Computed values

Formula  Symmetry  System  Functional  Remark  Work function [eV]
V5Ir  Cmmm  (010) surface, 6.2 Å film  DFT (PBEsol)  -  4.80
ordered ScTe0.5S0.5  R3m  (11-20) surface plane, 5.6 Å thick film  WC  -  3.59
W2ReS5Se  Cm  sheet, 2 layers  SOGGA  doubtful  4.17
Ti2ZnN  P63/mmc  (10-10) surface, 10.3 Å film  r2SCAN meta-GGA  -  4.01
TiRu5Si4  P4/mmm  (101) surface plane, 5.8 Å thick film  HSE06 hybrid DFT  -  4.14
TaNbCrRu  -  (110) film, about 11 Å thick, with Ti for the outermost Cr  HSE06 hybrid DFT  -  4.50
V2Ru  P-3m1  (11-20) surface, 8.4 Å film  r2SCAN meta-GGA  -  4.74
MoRu2Si  P4/mmm  (110) surface plane, 8.1 Å thick film  r2SCAN+SOC  -  4.63